DFT results

HSE06@PBE gives a two-dimensional crystal of Be1 Cl2 in P-3m1 (number of layers: 2) a computed band gap of 7.25 eV.

DFT-LDA gives a two-dimensional crystal of Mo1 Se1 Te1 in R3m (1L) a computed smallest direct gap of 1.372 eV.

r²SCAN gives C substituting for N (site 2 of 2) in TaNbN in P31m (1 in 9) a substitution energy of 1.19 eV.

AM05 predicts that a Ga atom occupying a Zn lattice site in As3 Rb1 Zn4 in P4/mmm (25% Ga doping) has a computed gap between filled and empty levels of 0.000 eV.

r²SCAN gives ZnInAlO4 in R3m a computed band gap of 2.41 eV.

GGA-PBE predicts that a Ga atom occupying a Si lattice site (site 3 of 4) in Si7 Sn1 in P-4m2 (1-in-28 replacement) has a computed widest gap near the Fermi level of 0.293 eV and a computed gap between filled and empty levels of 0.000 eV.

PW91 gives the neutral O vacancy (site 5 of 8) in Al3 Be2 Ga1 O8 in Pm (42-atom supercell, elemental reference states) (remark: doubtful: it includes the strain energy of another functional's geometry) a formation energy of 6.41 eV.

GGA-PBE predicts that a Si atom occupying a N lattice site in a sheet of B1 N1 (1-in-16 replacement) (remark: doubtful: it includes the strain energy of another functional's geometry) has a substitution energy of 7.57 eV.